Computed values

At the r2SCAN on HSE06 geometries level, Ga on Si's site next to interstitial Mn in diamond cubic Si [Fd-3m] (charge +1, spin 5/2, about C3v symmetry, nucleus: Mn with 1 Ga at 2.47 Å and 9 Si at 2.52 to 2.82 Å, part of the defect and with the most spin) (remark: transition-metal guests' couplings missed their lab check; the orbital term is left out, and may be large) shows an isotropic ⁵⁵Mn HFC a<sub>iso</sub> of -46.1 MHz and a dipolar part T of the ⁵⁵Mn hyperfine interaction (A∥ = a<sub>iso</sub> + 2T) of -1.32 MHz.